Calculated properties

Task: estimate the HSE06 at r²SCAN's lattice result for an As_N-Be_Ga pair in wurtzite GaN (Cs-symmetric defect, net charge 0).
Answer: mean separation of the defect's beryllium atom from 3 neighbouring nitrogen atoms 1.732 Å